Calculated properties

compound & space group & system & theory & specific surface energy [J/m2] \\
\hline
Pd$_{2}$Te & Cmc2$_{1}$, no. 36 & (111) face & r²SCAN & 0.43 \\